| compound | space group | theory | remark | result |
|---|---|---|---|---|
| PbSi3Ge4 | Pm | LDA | doubtful: it includes the strain energy of another functional's geometry | ΔH_f 0.13 eV/atom |
| hexagonal CrGa2 | P6/mmm | LDA | without LO-TO splitting | top zone-centre optical mode 257 cm-1 |